Calculated properties

formula & space group & case & method & remark & result \\
\hline
Cu2CdSnS3Se & Cm & neutral S vacancy (site 1 of 2), 32-atom cell, from the pure elements & AM05 & doubtful: it includes the strain energy of another functional's geometry & formation energy 1.5 eV \\
NaSrLaBr$_6$ & P3 & neutral interstitial sodium, vs. pure elements, 27 atoms/cell & r2SCAN meta-GGA & - & formation energy 0.4 eV \\
PtNiF2 & R-3m & - & r²SCAN+rVV10 & - & average DOS within approximately ±0.2 eV of the Fermi level 0.391 states/eV per atom; ⟨v$_F$⟩ 4.634 10⁵ m/s; spin polarization near E$_F$ -60.02 %; largest on-site spin moment 1.705 Bohr magnetons \\
Ca$_3$Zn$_2$Si$_4$ (1 1 0) surface & C2/m & 7.7 Å slab & DFT-LDA & - & average DOS within approximately ±0.2 eV of the Fermi level 0.308 states/eV per atom \\
Sn$_2$PtSe$_6$ & C2/m & bismuth incorporated on the selenium sublattice (next to 1 Pt and 2 Sn), site fraction 1/18 & DFT-LDA & - & calculated HOMO-LUMO energy gap ΔE$_{HL}$ 0.000 eV \\
In$_6$SSe$_8$ & Cm & neutral vacant indium site (site 2 of 6), vs. pure elements, 45 atoms/cell & HSE06+D3(BJ) & doubtful: it includes the strain energy of another functional's geometry & formation energy 4.1 eV \\
KInS & Cmcm & - & HISS & - & calculated electronic band gap 0.0 eV \\
Sr$_2$ScNbO$_6$ & C2/m & neutral interstitial oxygen, 30 atoms per supercell & HSE06 hybrid DFT & - & calculated widest band gap in the vicinity of the Fermi level 4.542 eV; calculated HOMO-LUMO energy gap ΔE$_{HL}$ 4.542 eV \\
wurtz-stannite Ag$_2$CdSnS$_4$ & - & - & DFT (PBEsol) & doubtful: the gap is so narrow that the bands may be inverted & electron effective mass 0.06 m_e \\
Pb3Sn2Se4Te & R3m & (11-20) surface, 6.5 Å film & DFT (PBEsol) & - & ionization potential (IP) 4.4 eV \\
U$_2$Pt$_2$In & P4/mbm & - & r2SCAN meta-GGA & not the ground state & average DOS within approximately ±0.2 eV of the Fermi level 1.252 states/eV per atom; spin polarization near E$_F$ 42.09 %; largest on-site spin moment 2.159 Bohr magnetons \\
NiZnAs & F-43m & - & TM & - & average DOS within approximately ±0.4 eV of the Fermi level 0.425 states/eV per atom \\